According to HSE06 on r²SCAN+rVV10 geometries, tetragonal (P42/nmc) ZrO2 with Ba on 6.25% of the cation sites and compensating vacancies on 3.12% of the O sites (clamped to the polar phase's (111) plane at -2% biaxial strain, in its own lowest orientation, one quasi-random Zr30Ba2O62 cell) (remark: not checked against measurements; the tetragonal cell is distorted, and is tetragonal only on average) has a computed band gap (counting any defect levels) of 5.31 eV.
According to HSE06 on r²SCAN+rVV10 geometries, Al₀.₇₅Sc₀.₂₅N:Hf with compensating cation vacancies, layered hexagonal with the layers fixed flat, cation-site fractions 18.8% Hf and 6.25% vacant (stress-free, one quasi-random Al24Sc12Hf9N48 cell) (remark: this method missed its lab check) has a computed band gap (counting any defect levels) of 2.69 eV.
At the HSE06 on r²SCAN+rVV10 geometries level, (B, Y)-codoped w-AlN with B on 12.5% and Y on 12.5% of cation sites (stress-free, one quasi-random Al36B6Y6N48 cell, lowest unconstrained path found for polarization reversal in 48 formula units) shows a computed band gap (at the transition state) of 3.89 eV.
At the HSE level, Ga-doped monoclinic Hf₀.₇₅Zr₀.₂₅O₂ (P21/c) with Ga on 6.25% of cation sites and charge-compensating vacancies on 1.56% of O sites (stress-free, one quasi-random Hf23Zr7Ga2O63 cell) (remark: not checked against measurements) shows a computed band gap (counting any defect levels) of 5.47 eV.
At the r²SCAN level, layered hexagonal (held flat) AlN with O on 6.25% of the anion sites and compensating vacancies on 2.08% of the cation sites (stress-free, Al47N45O3 cell) (remark: the same calculation in HSE06 missed its lab check) shows a computed band gap (counting any defect levels) of 4.04 eV.
At the HSE06 on r²SCAN+rVV10 geometries level, wurtzite AlN with 16.7% In on the cation sublattice ((0001) film at 0% biaxial strain, one quasi-random Al40In8N48 cell, lowest unconstrained path found for polarization reversal in 48 formula units) shows a computed band gap (at the transition state) of 3.67 eV.
At the HSE06 on r²SCAN+rVV10 geometries level, rutile TiO2 with 2 La for Ti and 1 O vacancy in 8 formula units (lowest arrangement found, (110) film at -2% biaxial strain, space group P1) (remark: not checked against measurements; the rutile cell is probably only metastable; the rutile cell is partly reconstructed; for one orientation of the dopants) shows a computed band gap of 4.32 eV.
According to HSE06 on r²SCAN+rVV10 geometries, bilayer WSi₂N₄ in the parallel AbBcBbA BcCaCcB configuration (sites lettered from the bottom, anions in capitals) (remark: not checked against measurements) has a computed band gap of 2.60 eV.
According to HSE06 on r²SCAN+rVV10 geometries, t-Hf₀.₅Zr₀.₅O₂ (space group P42/nmc) with uncompensated vacancies on 1.56% of the O sublattice (clamped to the polar phase's (111) plane at +2% biaxial strain, in its own lowest orientation, one quasi-random Hf16Zr16O63 cell) (remark: not checked against measurements; the tetragonal cell is distorted, and is tetragonal only on average) has a computed band gap (counting any defect levels) of 2.19 eV.
At the HSE06 on r²SCAN+rVV10 geometries level, calcium-doped HfO₂, antipolar orthorhombic phase (Pbca), 3.12% of cation sites doped, 1.56% of oxygen sites vacant as compensation (stress-free, one quasi-random Hf31CaO63 cell) (remark: not checked against measurements) shows a computed band gap (counting any defect levels) of 5.45 eV.
According to DD-PBE0 on r²SCAN+rVV10 geometries, perovskite SrTiO₃:Ca (3 Ca_Sr per 8 f.u.) (one quasi-random cell, stress-free, space group Pm) (remark: not checked against measurements) has a computed band gap of 3.66 eV.
According to r²SCAN, zinc blende Al₀.₇₅Sc₀.₂₅N doped with Zr on 18.8% of cation sites, charge-compensated by cation vacancies on 6.25% of cation sites (stress-free, one quasi-random Al24Sc12Zr9N48 cell) (remark: the same calculation in HSE06 missed its lab check) has a computed band gap (counting any defect levels) of 1.91 eV.
According to HSE06 on r²SCAN+rVV10 geometries, polar orthorhombic (Pca21) Hf0.5Zr0.5O2 with Ti on 6.25% of the cation sites ((111) film at +2% biaxial strain, one quasi-random Hf15Zr15Ti2O64 cell, uniform polarization reversal with oxygen crossing the cation planes, through Pbcm) has a computed band gap (at the transition state) of 4.62 eV.
According to LDA, wurtzite GaN with 8.33% B on the cation sublattice ((0001) film at -3% biaxial strain, one quasi-random Ga44B4N48 cell) (remark: the same calculation in HSE06 missed its lab check) has a computed band gap (counting any defect levels) of 2.38 eV.
At the HSE06 on r²SCAN+rVV10 geometries level, charge-compensated Y/Ge co-doped polar orthorhombic Hf₀.₅Zr₀.₅O₂ (Pca2_1) with Y on 6.25% and Ge on 3.12% of cation sites and vacancies on 1.56% of O sites (stress-free, one quasi-random Zr15Hf14Y2GeO63 cell, lowest unconstrained path found for polarization reversal in 32 formula units) shows a computed band gap (at the transition state) of 5.28 eV.
According to HSE06 on r²SCAN+rVV10 geometries, vacancy-compensated Y-doped Pca2₁ Hf₀.₅Zr₀.₅O₂, Y on 6.25% of cation sites and vacancies on 1.56% of O sites ((111) film at +3% biaxial strain, one quasi-random Hf15Zr15Y2O63 cell, uniform polarization reversal with oxygen crossing the cation planes, through Pbcm) has a computed band gap (at the transition state) of 4.94 eV.
According to LDA, Dy-doped monoclinic Hf₀.₅Zr₀.₅O₂ (P21/c) with Dy on 18.8% of cation sites and charge-compensating vacancies on 4.69% of O sites (stress-free, one quasi-random Hf13Zr13Dy6O61 cell) (remark: not checked against measurements; 4f levels left out) has a computed band gap (counting any defect levels) of 3.62 eV.
At the HSE06 on r²SCAN+rVV10 geometries level, cubic rocksalt (B1) AlN with 25% lutetium substitution on the cation sublattice (stress-free, one quasi-random Al36Lu12N48 cell) (remark: this method missed its lab check) shows a computed band gap (counting any defect levels) of 3.05 eV.
At the HSE06 on r²SCAN+rVV10 geometries level, P42/nmc-phase Hf₀.₅Zr₀.₅O₂ whose cation sites are 6.25% La and whose anion sites are 3.12% F (stress-free, one quasi-random Hf15Zr15La2O62F2 cell) (remark: not checked against measurements) shows a computed band gap (counting any defect levels) of 5.91 eV.
According to HSE06 on r²SCAN+rVV10 geometries, Lu-doped tetragonal (P42/nmc) HfO₂ with Lu on 12.5% of cation sites and compensating vacancies on 3.12% of O sites (stress-free, one quasi-random Hf28Lu4O62 cell) (remark: not checked against measurements) has a computed band gap (counting any defect levels) of 6.02 eV.
According to HSE06 on r²SCAN+rVV10 geometries, polar orthorhombic (Pca21) ZrO₂ with La on 6.25% of the cation sites and Ta on 6.25% of the cation sites (stress-free, one quasi-random Zr28La2Ta2O64 cell, uniform polarization reversal through the tetragonal structure) has a computed band gap (at the transition state) of 5.41 eV.
According to HSE06 on r²SCAN+rVV10 geometries, the 180° DW on (10-10) in wurtzite-type GaN (the zigzag inversion boundary IDB*, at +1% biaxial strain across the polar axis) (remark: not checked against measurements; small changes of the gap are unreliable) has a computed band gap (of a single domain, on the supercell's k-mesh) of 3.10 eV, a computed band gap (with the walls, on the supercell's k-mesh) of 3.07 eV, a ΔE_v (relative to single domain) of 0.05 eV and a conduction band edge relative to a single domain's of 0.02 eV.
According to LDA, (Mg, Zr)-codoped w-GaN with Mg on 8.33% and Zr on 8.33% of cation sites ((0001) film at 0% biaxial strain, one quasi-random Ga40Mg4Zr4N48 cell) (remark: the same calculation in HSE06 missed its lab check) has a computed band gap (counting any defect levels) of 2.02 eV.
According to HSE06 on r²SCAN+rVV10 geometries, polar orthorhombic (Pca21) ZrO2 with Si on 6.25% of the cation sites (clamped to the polar phase's (111) plane at +1% biaxial strain, in its own lowest orientation, one quasi-random Zr30Si2O64 cell) (remark: not checked against measurements; the best-oriented polar phase is strongly distorted) has a computed band gap (counting any defect levels) of 5.42 eV.